{"compound": "Mo(NH₂)₂Cl₂ + NH₃ → Mo(NH₂)₃Cl + HCl (gas-phase protonolysis)", "method": "ωB97X-D3(BJ)", "ΔS_rxn at 298 K and 1 bar [J/(mol K)]": -6.9, "zero-point energy difference (products minus reactants) [kJ/mol]": -8.5}